Calculations on HfPtS3Te in P3m1, trigonal with rVV10 (remark: without LO-TO splitting) yield a maximum zone-center phonon frequency (no LO-TO splitting) of 300 cm⁻¹.

Calculations on MgLaCu2 in R-3m with r2SCAN yield a N(E) within ~0.2 eV of E_F of 0.691 states/eV per atom, an average Fermi velocity of 4.770 10⁵ m/s, a direction-averaged ω_p of 4.931 eV, a ħω_p,ab of 5.591 eV, an orientation-averaged ρλ product of 11.69 10⁻¹⁶ Ω m² and a (ρλ)_ab of 9.294 10⁻¹⁶ Ω m².